crystal, space group, method, result
La2VN2, C2/m, r²SCAN, distance between the nearest vanadium and nitrogen atoms 1.87 Å; distance between the nearest lanthanum and nitrogen atoms 2.51 Å
GdNiZn, P-62m, r²SCAN, distance between the nearest nickel and zinc atoms 2.51 Å; distance between the nearest gadolinium and nickel atoms 2.83 Å
LiPaVO5, C2/c, r²SCAN, distance between the nearest vanadium and oxygen atoms 1.77 Å; distance between the nearest lithium and oxygen atoms 1.95 Å; distance between the nearest protactinium and oxygen atoms 2.16 Å
TlAuZrSe3, P2_1/m, r2SCAN+rVV10, distance between the nearest gold and selenium atoms 2.54 Å; distance between the nearest zirconium and selenium atoms 2.65 Å; distance between the nearest thallium and selenium atoms 3.26 Å
Na2Tl2P2Se6, C2/m, r2SCAN+rVV10, distance between the nearest phosphorus and selenium atoms 2.18 Å; distance between the nearest sodium and selenium atoms 2.87 Å; distance between the nearest thallium and selenium atoms 3.24 Å
Ag2PbFeF8, P2/m, r2SCAN+U, distance between the nearest iron and fluorine atoms 1.94 Å; distance between the nearest silver and fluorine atoms 2.24 Å; distance between the nearest lead and fluorine atoms 2.45 Å
Sr2CoF6, P2_1/c, r2SCAN+U, distance between the nearest cobalt and fluorine atoms 1.99 Å; distance between the nearest strontium and fluorine atoms 2.46 Å
LaMg2InSn, Cmcm, r²SCAN, shortest Mg–Mg bond length 2.94 Å; distance between the nearest magnesium and tin atoms 2.98 Å; distance between the nearest indium and tin atoms 3.07 Å; distance between the nearest lanthanum and tin atoms 3.20 Å
PtAg3, P-6m2, r²SCAN, shortest Ag–Ag bond length 2.83 Å; shortest Pt–Pt bond length 2.83 Å
YbPo, Fm-3m, r2SCAN+rVV10, distance between the nearest ytterbium and polonium atoms 3.20 Å
La2NiTiS5, Cmc2_1, r²SCAN, distance between the nearest nickel and sulfur atoms 2.18 Å; distance between the nearest titanium and sulfur atoms 2.31 Å; distance between the nearest lanthanum and sulfur atoms 2.87 Å
MgNiSi3, Cmmm, r²SCAN, distance between the nearest nickel and silicon atoms 2.22 Å; distance between the nearest magnesium and nickel atoms 2.90 Å
CrCo2Ru, P4/mmm, r²SCAN, shortest Co–Co bond length 2.55 Å; distance between the nearest chromium and ruthenium atoms 2.55 Å
Pu5Ga3, I4/mcm, r²SCAN, shortest Ga–Ga bond length 2.71 Å; shortest Pu–Pu bond length 2.71 Å; distance between the nearest plutonium and gallium atoms 3.05 Å
La2Pd4InGa3, P-4m2, r²SCAN, distance between the nearest palladium and gallium atoms 2.48 Å; distance between the nearest palladium and indium atoms 2.67 Å; distance between the nearest lanthanum and palladium atoms 3.34 Å
C2H8Cl3CuN, C2/c, r2SCAN+rVV10, distance between the nearest nitrogen and hydrogen atoms 1.03 Å; distance between the nearest hydrogen and carbon atoms 1.09 Å; distance between the nearest copper and chlorine atoms 2.26 Å
Nb2CoRh, P4/mmm, r²SCAN, distance between the nearest niobium and cobalt atoms 2.74 Å; distance between the nearest niobium and rhodium atoms 2.74 Å
LaCuNb2O7Br, P4/mmm, r2SCAN+U, distance between the nearest niobium and oxygen atoms 1.78 Å; distance between the nearest copper and oxygen atoms 1.85 Å; distance between the nearest lanthanum and oxygen atoms 2.66 Å; distance between the nearest copper and bromine atoms 2.75 Å
La2ZnCrO6, P-1, r2SCAN+U, distance between the nearest chromium and oxygen atoms 1.89 Å; distance between the nearest zinc and oxygen atoms 2.06 Å; distance between the nearest lanthanum and oxygen atoms 2.40 Å
CuMnCrO4, Imma, r2SCAN+U, distance between the nearest manganese and oxygen atoms 1.94 Å; distance between the nearest copper and oxygen atoms 1.97 Å; distance between the nearest chromium and oxygen atoms 1.99 Å
Ba6Au2AsI3, C2/m, r2SCAN+rVV10, distance between the nearest barium and gold atoms 3.18 Å; distance between the nearest barium and arsenic atoms 3.20 Å; distance between the nearest barium and iodine atoms 3.64 Å
Rb(NH3)2Se, C2/c, r2SCAN+rVV10, distance between the nearest nitrogen and hydrogen atoms 1.02 Å; distance between the nearest hydrogen and selenium atoms 2.65 Å; distance between the nearest rubidium and nitrogen atoms 3.08 Å
Rb3Ba2CeO6, C2/m, r²SCAN, distance between the nearest cerium and oxygen atoms 2.27 Å; distance between the nearest barium and oxygen atoms 2.67 Å; distance between the nearest rubidium and oxygen atoms 2.87 Å
C14H20Se4, P2_1/c, r2SCAN+rVV10, distance between the nearest carbon and hydrogen atoms 1.09 Å; shortest C–C bond length 1.22 Å; distance between the nearest carbon and selenium atoms 1.81 Å
Ba2MgTaO6, Fm-3m, r²SCAN, distance between the nearest tantalum and oxygen atoms 1.99 Å; distance between the nearest magnesium and oxygen atoms 2.11 Å; distance between the nearest barium and oxygen atoms 2.90 Å
Ag2Zn8Ga, C2/m, r²SCAN, shortest Zn–Zn bond length 2.60 Å; distance between the nearest zinc and gallium atoms 2.63 Å; distance between the nearest silver and zinc atoms 2.69 Å
AcOI, P4/nmm, r2SCAN+rVV10, distance between the nearest actinium and oxygen atoms 2.48 Å; distance between the nearest actinium and iodine atoms 3.56 Å
C24H18Cu2I2N4O3, C2, r2SCAN+rVV10, distance between the nearest nitrogen and hydrogen atoms 1.01 Å; distance between the nearest hydrogen and carbon atoms 1.08 Å; distance between the nearest carbon and oxygen atoms 1.23 Å; distance between the nearest nitrogen and carbon atoms 1.34 Å; shortest C–C bond length 1.38 Å; distance between the nearest nitrogen and copper atoms 2.01 Å
RbCu3F6, C2, r²SCAN, distance between the nearest copper and fluorine atoms 1.90 Å; distance between the nearest rubidium and fluorine atoms 2.69 Å
Hf3Ti2Bi4, C2/m, r²SCAN, shortest Ti–Ti bond length 2.78 Å; distance between the nearest titanium and bismuth atoms 2.88 Å; distance between the nearest hafnium and bismuth atoms 2.97 Å
LiCuRhF6, C2/c, r²SCAN, distance between the nearest lithium and fluorine atoms 1.92 Å; distance between the nearest copper and fluorine atoms 1.93 Å; distance between the nearest rhodium and fluorine atoms 1.96 Å
LuCrO2, P2/c, r2SCAN+U, distance between the nearest chromium and oxygen atoms 1.97 Å; distance between the nearest lutetium and oxygen atoms 2.22 Å